+3%-strained Co(1 ML)/Ni(111) surface with adsorbed oxygen
functional: the mean of r2SCAN and BEEF-vdW
ΔE_ads(O, θ = 1/4 ML): -2.82 eV
ΔE_ads(O, 1/4 → 1/2 ML): -1.86 eV
E_ads(O) from 1/2 to 1 ML: -1.32 eV
work function at 1/4 ML relative to the clean surface: 0.49 eV
perpendicular O vibrational frequency at 1/4 ML: 457 1/cm
ΔE_swap of the top two layers with O adsorbed: 0.051 eV per atom

interfacial B diffusion step in Si(110)/SiO₂ (model E, entry 30, path Si⁰→Si²⁺→O, r(Si-Si) = 2.35 Å, θ(Si-O-Si) = 138°, charge = +1)
functional: r2SCAN (CP2K, relaxed, arrangements: 3, force limit: 0.02, mesh: 1)
energy difference for the hop (final minus initial): -1.22 eV

Sb substituting for Si in plane 3 (site 1, 4 Si neighbors) at the a-Ni₀.₅₀Si₀.₅₀/Si interface, sample 3
functional: a tunnelling model on HSE06 + spin-orbit coupling
log₁₀ of contact resistivity ρc in Ω-cm²: -9.34

F hopping along Si³⁺-O-Si³⁺ at a Si(110)/SiO2 interface, model C (across 7: Si-O-Si 134°) with charge -1
functional: PET-MAD (a learned potential)
migration barrier: 0.55 eV

oxygen adsorbed on a single atomic layer of aluminum on silver (111)
functional: r2SCAN (VASP, free layers: 3, k points: 16, layers: 6)
ΔE_ads(O, θ = 1/4 ML): -4.49 eV
perpendicular O vibrational frequency at 1/4 ML: 357 1/cm

interstitial As in the amorphous film of an a-Ti₀.₆₂(Si,Ge)0.38/Si₀.₅Ge₀.₅ contact (site 1, 4 Ti, 2 Ge and 1 Si neighbors, sample 4)
functional: HSE06 + spin-orbit coupling
segregation energy relative to the bulk: -0.89 eV
electron injection barrier shift: 0.032 eV

oxygen on Ta(110) at -1% strain
functional: the mean of r2SCAN and BEEF-vdW
ΔE_ads(O, θ = 1/4 ML): -4.98 eV
ΔE_ads(O, 1/4 → 1/2 ML): -4.80 eV
E_ads(O) from 1/2 to 1 ML: -3.97 eV
perpendicular O vibrational frequency at 1/4 ML: 480 1/cm
ΔE_swap of the top two layers with O adsorbed: 0.00 eV per atom

C substituting for Ge in plane 2 (site 2, 2 Ge and 2 Si neighbors) at the a-Ti₀.₆₂(Si,Ge)0.38/Si₀.₅Ge₀.₅ interface, sample 1
functional: HSE06 + spin-orbit coupling
segregation energy relative to the bulk: 0.08 eV
electron injection barrier shift: -0.106 eV

Se for Si in the film (site 13, with 6 Ti and 1 Si as neighbours) at a contact of amorphous Ti0.50Si0.50 on Si, sample 8
functional: HSE06 (VASP, unrelaxed, k points: 2)
segregation energy relative to the bulk: -2.56 eV
electron injection barrier shift: -0.052 eV

O–Si(IV)–O hopping pathway for phosphorus at the interface between Si(110) and SiO₂ at an applied strain of +2.4% (structure C, around site 5, Si–O–Si bridges of 129° and 154°)
functional: HSE06 (VASP, on a learned potential's structure, mesh: 2)
energy difference for the hop (final minus initial): -0.200 eV

Si hopping along Si⁰-C(for Si²⁺)-O at a Si(110)/SiO2 interface, model C (entry 52: Si-Si 2.36 Å, Si-O-Si 141°) at +1.0% strain
functional: r2SCAN (VASP, on a learned potential's structure, mesh: 2)
energy of formation relative to the atom in the silicon crystal: 3.24 eV

O2 on V(110), with oxygen at 1/4 ML
functional: BEEF-vdW (VASP)
O₂ dissociation barrier: 0.00 eV
O₂ dissociative adsorption energy E_ads: -9.19 eV
WF before O₂ adsorption: 4.89 eV